crystal; space group; case; method; remark; formation energy [eV]
Nb3WAl2C2; P3m1; neutral N interstitial, 32-atom cell, from the pure elements; LDA; doubtful: it includes the strain energy of another functional's geometry; -1.96
Ta₃NbCo₁₂; P6̄m2; neutral tantalum antisite on the cobalt site (TaCo) (next to 8 Co, 1 Nb and 3 Ta), 48-atom cell, from the pure elements; PBEsol; doubtful: the cells may be in different spin or electronic states, so their differences needn't come from the stated change; 1.25
Nb₃V₈Al; P3m1; neutral aluminum antisite on the niobium site (Al_Nb) (next to 4 Nb and 12 V), 36-atom cell, from the pure elements; r2SCAN+SOC; doubtful: it includes the strain energy of another functional's geometry; 0.27
Sc₂PbZrO₆; R3; neutral interstitial lead (Pbᵢ), 30-atom cell, from the pure elements; HSE06; -; 6.46